Simulation summary

Formula	Space group	Case	Method	Remark	Result
In₂Ni₂BiSb	P-4m2, No. 115	-	LAK	-	density of states N(E) averaged over approximately E_F ± 0.4 eV 0.386 states/eV per atom
TaMo₃S₄Se₄	P3m1, No. 156	-	HSE06+D3(BJ)	-	density of states N(E) averaged over approximately E_F ± 0.4 eV 0.153 states/eV per atom
Ba₂MgInZn₂Ga₄	C222, No. 21	-	r²SCAN	-	density of states N(E) averaged over approximately E_F ± 0.4 eV 0.370 states/eV per atom; highest phonon frequency at q = 0 for the cell used in the calculation 241.6 1/cm; ΔE_mix vs. I-4m2 BaMgZnGa₂ and I-4m2 BaInZnGa₂ -12.33 meV atom⁻¹
Hf₃Rh₆Zn₂Ga	Immm, No. 71	-	HSE12	-	density of states N(E) averaged over approximately E_F ± 0.4 eV 0.290 states/eV per atom; ΔE_mix vs. Fm-3m HfRh₂Zn and Fm-3m HfRh₂Ga -6.613 meV atom⁻¹
W2Zr2S7Se	P3m1	-	HSE06+D3(BJ)	-	density of states N(E) averaged over approximately E_F ± 0.4 eV 0.201 states/eV per atom
SrMnIrAs₂	F222, No. 22	-	HSE	doubtful: it relaxed to a cell whose proportions differ from the given one's by over 8%	density of states N(E) averaged over approximately E_F ± 0.4 eV 0.307 states/eV per atom; maximum atom-resolved spin moment 4.057 μB
Ir₂PdIn₃	P4/mmm, No. 123	-	MS0	-	density of states N(E) averaged over approximately E_F ± 0.4 eV 0.258 states/eV per atom
Ca₄Au₄As₃P	Fmm2, No. 42	-	GGA-PBEsol	-	density of states N(E) averaged over approximately E_F ± 0.4 eV 0.266 states/eV per atom; Voigt–Reuss–Hill shear modulus 29.70 GPa; modulus of elasticity (Hill average) 78.06 GPa; highest phonon frequency at q = 0 for the cell used in the calculation 331.2 1/cm; ΔE_mix vs. P-6m2 CaAuAs and P-6m2 CaAuP -0.344 meV atom⁻¹; ν_H 0.314
Mg₆Ga₃Si₂Ge	C2, No. 5	under biaxial strain of -0.8% in the (001) plane	r2SCAN+SOC	-	density of states N(E) averaged over approximately E_F ± 0.4 eV 0.178 states/eV per atom; strain energy per atom 1.134 meV atom⁻¹; average in-plane stress (tensile positive) -1.220 GPa
Nb₆MoW₅	Imm2, No. 44	-	GGA-PBEsol	-	density of states N(E) averaged over approximately E_F ± 0.4 eV 0.689 states/eV per atom; Voigt–Reuss–Hill shear modulus 88.33 GPa; modulus of elasticity (Hill average) 237.0 GPa; highest phonon frequency at q = 0 for the cell used in the calculation 256.4 1/cm; ΔE_mix vs. Fd-3m NbW and Fd-3m NbMo -0.374 meV atom⁻¹; ν_H 0.341
HfZrNbN₃	P-6m2, No. 187	-	rev-vdW-DF2	-	density of states N(E) averaged over approximately E_F ± 0.4 eV 0.364 states/eV per atom
WPt₂Co	Cmmm, No. 65	-	optB88-vdW	-	density of states N(E) averaged over approximately E_F ± 0.4 eV 1.073 states/eV per atom; spin polarization around the Fermi energy -49.39 %; maximum atom-resolved spin moment 1.866 μB